Computed values

Task: estimate the r²SCAN result for ordered Mg₀.₅Zn₀.₅S₀.₇₅Se₀.₂₅ (Pm) (remark: without LO-TO splitting).
Answer: maximum zone-center phonon frequency (no LO-TO splitting) 355 cm-1

Task: estimate the HISS result for W5Mo4 (I4/mmm).
Answer: calculated VBM–CBM gap 0.00 eV

Task: estimate the MACE-MPA-0 (machine-learned potential) result for Sc3Pd2Cu (P4/mmm).
Answer: enthalpy of formation -0.70 eV/atom

Task: estimate the PBEsol result for ScCuZnAl (F-43m).
Answer: elastic Debye temperature θD 413.3 K

Q: What does r²SCAN give for stannite Cu₂CdGeSe₄ (+1.6% uniaxial strain along [100])?
A: The frequency of the lowest Γ-point optical mode (negative values denote imaginary frequencies) is 45.82 cm-1.

Task: estimate the PBEsol result for Hf3Nb5Ru4 (I4/mmm).
Answer: incompressibility 200 GPa

Q: What does optB88-vdW give for LiHg₂TlSe₂S₂ (C2)?
A: The cell volume per atom is 27.6 Å3/atom.

Task: estimate the r²SCAN result for Ir₅Rh₃ (P4/mmm).
Answer: D(E) averaged from about 0.2 eV below to about 0.2 eV above EF 0.963 states/eV per atom

Q: What does PBEsol give for Mg₃Be₃Se₄Te₂ (P3m1)?
A: The harmonic mean of the directional hole effective masses is 0.442 m0, the Voigt–Reuss–Hill shear modulus is 21.71 GPa, the VRH-averaged elastic modulus E is 57.27 GPa, the second-order elastic constant C11 is 83.02 GPa and the second-order elastic constant C12 is 34.16 GPa.

Task: estimate the r²SCAN result for VAsP (C2/m).
Answer: enthalpy of formation -0.51 eV/atom

Task: estimate the SevenNet-0 (machine-learned potential) result for Sr₆SnPbNF (F4̄3m) (remark: without LO-TO splitting).
Answer: maximum zone-center phonon frequency (no LO-TO splitting) 314 cm-1

Q: What does PBEsol give for HfTi2Zn (P4/mmm)?
A: The ρ(300 K) is 50.0 μΩ·cm.